When Cd2NiO3 (P-3m1) (ferromagnetic alignment) is calculated with LDA, the net spin moment is 0.33 μB/atom.
We ran PBEsol on Mn2Fe5Pt (Imm2) (remark: not the ground state) and found that its net spin moment is 0.24 μB/atom.
When Co3GeRuSi3 (R3) ((0001) biaxial strain, ε = -2%) is calculated with r²SCAN, the net spin moment is 0.14 μB/atom.
When SrMgZrVO6 (F-43m) is calculated with r²SCAN, the net spin moment is 0.10 μB/atom.
We ran r²SCAN on manganese monogermanide (Pm-3m) (lattice fixed to that of MnSi) and found that its net spin moment is 0.41 μB/atom. In the lab, unstrained MnGe (B20, P213) shows a saturation moment per atom of 0.95 μB (in a saturating field, 5 K, approximate; field-induced technical saturation above about 13 T, helimagnet, magnetization curves).
We ran LDA on CrPt3 (P63/mmc) and found that its net spin moment is 0.58 μB/atom. Measurements on CrPt3 (Cu3Au type, Pm-3m) find a saturation moment per atom of 0.545 μB (0 K, ordered state).
When Co8NiPd (P3m1) is calculated with PBEsol, the net spin moment is 1.39 μB/atom.
We ran LDA on TiVS3Se (Pm) and found that its net spin moment is 0.08 μB/atom.
We ran PBEsol on Se4Te2VW2 (P3m1) and found that its net spin moment is 0.11 μB/atom.
We ran BEEF-vdW on FeGe2Mg6 (P-62m) ((11-20) biaxial strain, ε = -4.5%) and found that its net spin moment is 0.18 μB/atom.
When La3CoO (Pm-3m) is calculated with HSE06, the net spin moment is 0.40 μB/atom.
We ran HISS on CoF6Sr (R-3m) (remark: doubtful: the run may have ended in a false, metastable or unconverged electronic or spin state) and found that its net spin moment is 0.38 μB/atom.